First-principles data

Task: estimate the r2SCAN+rVV10 result for In₀.₄₇Zn₀.₂₇Zr₀.₁₆Ga₀.₁O₁.₄₅ glass (remark: a learned potential made the glass).
Answer: Cahill-Pohl minimum thermal conductivity at 300 K 0.95 W/(m K), Cahill-Pohl minimum thermal conductivity at high temperature 1.1 W/(m K), longitudinal speed of sound 5.23 km/s and transverse speed of sound 2.63 km/s

Q: What does HSE06 give for aluminum silicon oxynitride glass (Si/(Al+Si) = 0.38, N/(N+O) = 0.31) (remark: a learned potential made the glass)?
A: The theoretical gap with tail states is 4.131 eV.

Task: estimate the r2SCAN+rVV10 result for Hf₀.₈₂La₀.₁₈O₁.₉₁ glass (remark: a learned potential made the glass).
Answer: harmonic heat capacity (100 K) 0.122 J/(g K), harmonic heat capacity (150 K) 0.178 J/(g K), harmonic heat capacity (200 K) 0.222 J/(g K), harmonic heat capacity (250 K) 0.254 J/(g K), harmonic heat capacity (300 K) 0.278 J/(g K) and harmonic heat capacity (400 K) 0.307 J/(g K)

Task: estimate the HSE06 result for C on Si's site in amorphous Al2SiO5 (mean over sites) (remark: this method missed its lab check; a learned potential made the glass; HSE06 spreads holes too much in silica).
Answer: vertical level above valence band (charge -1 to 0) 2.16 eV and vertical level below conduction band (charge -1 to 0) 3.57 eV